Simulation summary

crystal	system	functional	remark	result
amorphous In-Ga-Zn oxide (In:Ga:Zn = 3:1:2)	Zn atom (neighbours O at 1.94, 1.96, 2.11 and 2.18 Å; H at 1.78 Å; nearest metal Ga at 3.00 Å; 1.77 Å from the defect) at an O vacancy holding one H (charge +1; as H on metal; the missing O was bonded to 2 In, 1 Ga and 1 Zn; nearest metals Zn at 1.8 Å, In at 2.0 Å, In at 2.1 Å, Ga at 2.8 Å and Ga at 3.5 Å)	HSE06 ΔSCF on r2SCAN geometries	not checked against measurements; a learned potential made the glass; without the cell's charged background, about 0.2 eV higher per unit of positive charge	Zn 2p core-level shift (CLS) from the mean Zn binding energy in the pristine film -0.02 eV
bilayer HfSe2 (antiparallel, midway between AbC AcB and AbC BaC)	εxx = εyy = -2%, atomic planes listed from the bottom, A/B/C for anions and a/b/c for cations	DFT-LDA	not checked against measurements; rough, as the gap is nearly or fully closed	relative stacking energy (AbC AcB set to zero) 11.70 meV per unit cell; vdW gap d_vdW (atomic plane to atomic plane) 3.043 angstrom